Relaxed structures from a DFT study of CH2CH2I adsorbed on Rh(111) precovered with 6.0 Cl per nm²

They can include metastable forms and reference structures, such as a clean host or a free molecule. Learned potentials proposed many of the starting structures, and made any amorphous part.

A slab (C2Cl6H4IRh64), relaxed in rev-vdW-DF2 with the first 32 atoms held:
77
Lattice="10.7803 0 0 -5.3901 9.336 0 0 0 25" pbc="T T F"
Rh 0 1.556 6
Rh 2.695 1.556 6
Rh 5.39 1.556 6
Rh 8.085 1.556 6
Rh -1.347 3.89 6
Rh 1.347 3.89 6
Rh 4.043 3.89 6
Rh 6.738 3.89 6
Rh -2.695 6.224 6
Rh 0 6.224 6
Rh 2.695 6.224 6
Rh 5.39 6.224 6
Rh -4.043 8.558 6
Rh -1.348 8.558 6
Rh 1.348 8.558 6
Rh 4.043 8.558 6
Rh 1.347 0.778 8.2
Rh 4.043 0.778 8.2
Rh 6.738 0.778 8.2
Rh 9.433 0.778 8.2
Rh 0 3.112 8.2
Rh 2.695 3.112 8.2
Rh 5.39 3.112 8.2
Rh 8.085 3.112 8.2
Rh -1.347 5.446 8.2
Rh 1.347 5.446 8.2
Rh 4.043 5.446 8.2
Rh 6.738 5.446 8.2
Rh -2.695 7.78 8.2
Rh 0 7.78 8.2
Rh 2.695 7.78 8.2
Rh 5.39 7.78 8.2
Rh -0.003 0.005 10.355
Rh 2.711 0.005 10.371
Rh 5.388 0.016 10.367
Rh -1.346 2.339 10.354
Rh 1.351 2.336 10.391
Rh 4.035 2.332 10.416
Rh 6.735 2.346 10.403
Rh -2.692 4.664 10.371
Rh 0.008 4.686 10.372
Rh 2.693 4.665 10.416
Rh 5.374 4.66 10.381
Rh -4.046 7.014 10.373
Rh -1.356 7.003 10.367
Rh 1.354 7 10.364
Rh 4.056 7.002 10.402
Rh 2.675 9.33 10.364
Rh -0.003 1.563 12.495
Rh 8.073 1.572 12.517
Rh -1.336 3.908 12.548
Rh 6.752 3.879 12.536
Rh -2.683 6.236 12.52
Rh -0.005 6.223 12.515
Rh 5.383 6.248 12.545
Rh 4.037 8.539 12.539
Rh -4.028 8.561 12.537
Rh -1.348 8.577 12.522
Rh 1.344 8.57 12.518
Rh 2.709 1.535 12.571
Rh 1.338 3.911 12.575
Rh 4.03 3.865 12.613
Rh 2.72 6.234 12.57
Rh 5.44 1.571 12.669
Cl 9.319 0.782 14.402
Cl 6.82 5.516 14.414
Cl -0.174 7.726 14.422
Cl 1.893 0.351 14.559
Cl -0.04 3.965 14.555
C 5.956 1.649 14.719
Cl 2.967 6.713 14.826
H 6.46 0.696 14.943
H 6.69 2.458 14.866
I 3.76 3.689 15.252
H 4.041 1.026 15.585
C 4.803 1.807 15.66
H 5.125 1.93 16.707

A slab (C2Cl6H4IRh64), relaxed in rev-vdW-DF2 with the first 32 atoms held:
77
Lattice="10.7803 0 0 -5.3901 9.336 0 0 0 25" pbc="T T F"
Rh 0 1.556 6
Rh 2.695 1.556 6
Rh 5.39 1.556 6
Rh 8.085 1.556 6
Rh -1.347 3.89 6
Rh 1.347 3.89 6
Rh 4.043 3.89 6
Rh 6.738 3.89 6
Rh -2.695 6.224 6
Rh 0 6.224 6
Rh 2.695 6.224 6
Rh 5.39 6.224 6
Rh -4.043 8.558 6
Rh -1.348 8.558 6
Rh 1.348 8.558 6
Rh 4.043 8.558 6
Rh 1.347 0.778 8.2
Rh 4.043 0.778 8.2
Rh 6.738 0.778 8.2
Rh 9.433 0.778 8.2
Rh 0 3.112 8.2
Rh 2.695 3.112 8.2
Rh 5.39 3.112 8.2
Rh 8.085 3.112 8.2
Rh -1.347 5.446 8.2
Rh 1.347 5.446 8.2
Rh 4.043 5.446 8.2
Rh 6.738 5.446 8.2
Rh -2.695 7.78 8.2
Rh 0 7.78 8.2
Rh 2.695 7.78 8.2
Rh 5.39 7.78 8.2
Rh -0.001 0.012 10.365
Rh 5.39 0.004 10.353
Rh 1.352 2.349 10.401
Rh 4.047 2.347 10.371
Rh 6.736 2.329 10.389
Rh 9.422 2.332 10.401
Rh -2.697 4.68 10.388
Rh -0.015 4.665 10.374
Rh 2.7 4.666 10.374
Rh 5.404 4.679 10.406
Rh -4.036 7 10.369
Rh -1.339 7.01 10.398
Rh 1.344 7.01 10.369
Rh 4.04 6.992 10.374
Rh -2.71 9.335 10.369
Rh 2.709 9.335 10.361
Rh 2.677 1.583 12.539
Rh 5.391 1.575 12.517
Rh 1.349 3.878 12.547
Rh 2.704 6.232 12.523
Rh 5.404 6.21 12.547
Rh -0.012 6.256 12.532
Rh -4.036 8.568 12.522
Rh -1.349 8.553 12.522
Rh 1.361 8.559 12.53
Rh 4.039 8.568 12.507
Rh 8.09 1.516 12.579
Rh 0.021 1.581 12.576
Rh -1.352 3.918 12.558
Rh 4.075 3.908 12.591
Rh 6.739 3.914 12.562
Rh -2.66 6.273 12.66
Cl 4.029 0.737 14.392
Cl 1.319 5.536 14.403
Cl 5.336 7.771 14.401
Cl 7.493 0.171 14.574
C -2.381 6.596 14.737
Cl 0.457 1.813 14.829
I 8.098 3.55 14.848
Cl 4.322 4.11 14.876
H -1.3 6.607 14.936
H -2.782 7.601 14.951
C -3.079 5.609 15.606
H 6.606 5.638 15.583
H -2.699 5.561 16.639

A slab (C2Cl6H4IRh64), relaxed in rev-vdW-DF2 with the first 32 atoms held:
77
Lattice="10.7803 0 0 -5.3901 9.336 0 0 0 25" pbc="T T F"
Rh 0 1.556 6
Rh 2.695 1.556 6
Rh 5.39 1.556 6
Rh 8.085 1.556 6
Rh -1.347 3.89 6
Rh 1.347 3.89 6
Rh 4.043 3.89 6
Rh 6.738 3.89 6
Rh -2.695 6.224 6
Rh 0 6.224 6
Rh 2.695 6.224 6
Rh 5.39 6.224 6
Rh -4.043 8.558 6
Rh -1.348 8.558 6
Rh 1.348 8.558 6
Rh 4.043 8.558 6
Rh 1.347 0.778 8.2
Rh 4.043 0.778 8.2
Rh 6.738 0.778 8.2
Rh 9.433 0.778 8.2
Rh 0 3.112 8.2
Rh 2.695 3.112 8.2
Rh 5.39 3.112 8.2
Rh 8.085 3.112 8.2
Rh -1.347 5.446 8.2
Rh 1.347 5.446 8.2
Rh 4.043 5.446 8.2
Rh 6.738 5.446 8.2
Rh -2.695 7.78 8.2
Rh 0 7.78 8.2
Rh 2.695 7.78 8.2
Rh 5.39 7.78 8.2
Rh -0.004 0.01 10.363
Rh 5.393 0.007 10.358
Rh 1.36 2.338 10.367
Rh 4.05 2.347 10.368
Rh 6.721 2.341 10.395
Rh 9.413 2.34 10.369
Rh -0.004 4.678 10.366
Rh 2.683 4.667 10.396
Rh 5.391 4.675 10.417
Rh 8.085 4.657 10.397
Rh -1.336 7.008 10.391
Rh 1.331 7.007 10.398
Rh 4.033 6.986 10.375
Rh 6.743 6.985 10.367
Rh -2.709 9.328 10.364
Rh 2.703 9.332 10.365
Rh 0.002 1.546 12.521
Rh 2.679 1.562 12.522
Rh 5.382 1.591 12.52
Rh -1.375 3.876 12.523
Rh 1.364 3.885 12.525
Rh -2.696 6.22 12.534
Rh 2.683 6.232 12.544
Rh 5.402 6.202 12.543
Rh -4.043 8.572 12.52
Rh -1.359 8.557 12.517
Rh 1.374 8.58 12.538
Rh 4.049 8.568 12.512
Rh 8.079 1.555 12.551
Rh 4.048 3.905 12.613
Rh -0.011 6.278 12.623
Rh 6.745 3.883 12.685
Cl 3.868 0.699 14.422
Cl 0.006 3.021 14.418
Cl 5.458 7.806 14.422
Cl 7.541 0.396 14.557
Cl -1.623 6.412 14.606
Cl 1.693 6.274 14.664
C 6.985 3.924 14.782
H 7.966 3.458 14.979
H 7.055 4.989 15.036
I 4.002 4.135 15.252
H 5.832 2.175 15.455
C 5.96 3.246 15.635
H 6.113 3.433 16.711

A slab (C2Cl6H4IRh64), relaxed in rev-vdW-DF2 with the first 32 atoms held:
77
Lattice="10.7803 0 0 -5.3901 9.336 0 0 0 25" pbc="T T F"
Rh 0 1.556 6
Rh 2.695 1.556 6
Rh 5.39 1.556 6
Rh 8.085 1.556 6
Rh -1.347 3.89 6
Rh 1.347 3.89 6
Rh 4.043 3.89 6
Rh 6.738 3.89 6
Rh -2.695 6.224 6
Rh 0 6.224 6
Rh 2.695 6.224 6
Rh 5.39 6.224 6
Rh -4.043 8.558 6
Rh -1.348 8.558 6
Rh 1.348 8.558 6
Rh 4.043 8.558 6
Rh 1.347 0.778 8.2
Rh 4.043 0.778 8.2
Rh 6.738 0.778 8.2
Rh 9.433 0.778 8.2
Rh 0 3.112 8.2
Rh 2.695 3.112 8.2
Rh 5.39 3.112 8.2
Rh 8.085 3.112 8.2
Rh -1.347 5.446 8.2
Rh 1.347 5.446 8.2
Rh 4.043 5.446 8.2
Rh 6.738 5.446 8.2
Rh -2.695 7.78 8.2
Rh 0 7.78 8.2
Rh 2.695 7.78 8.2
Rh 5.39 7.78 8.2
Rh 2.714 0.002 10.373
Rh 5.395 0.002 10.414
Rh 8.071 0.014 10.368
Rh -1.343 2.327 10.36
Rh 1.359 2.347 10.376
Rh 4.035 2.324 10.415
Rh 6.723 2.34 10.398
Rh -0.014 4.668 10.372
Rh 2.691 4.677 10.394
Rh 5.381 4.652 10.372
Rh 8.08 4.665 10.36
Rh -4.039 7.017 10.37
Rh -1.349 6.996 10.401
Rh 1.335 7.006 10.362
Rh 4.047 6.988 10.367
Rh 5.383 9.332 10.364
Rh -0.007 1.548 12.504
Rh 2.712 1.563 12.543
Rh 8.094 1.563 12.544
Rh -1.356 3.859 12.532
Rh 6.706 3.875 12.522
Rh -2.68 6.24 12.535
Rh 2.715 6.218 12.521
Rh 5.381 6.23 12.529
Rh -4.051 8.546 12.524
Rh 1.342 8.585 12.537
Rh 4.058 8.557 12.52
Rh 1.327 3.899 12.553
Rh 4.027 3.875 12.614
Rh -0.029 6.205 12.551
Rh -1.325 8.541 12.581
Rh 5.397 1.547 12.677
Cl 1.291 0.732 14.413
Cl 6.731 5.503 14.398
Cl 2.763 7.856 14.42
Cl 8.914 2.598 14.55
Cl 0.619 5.051 14.543
C 5.695 1.533 14.767
Cl -1.39 7.957 14.816
H 6.044 0.51 14.988
H 6.511 2.236 14.97
I 3.712 3.81 15.24
H 3.678 1.146 15.545
C 4.534 1.815 15.661
H 4.822 1.896 16.721
